Simulation summary

## Pb2SnS3 (Immm), (001) surface, 12.4 Å film
HSE12s results
E_vac − E_CBM: 2.97 eV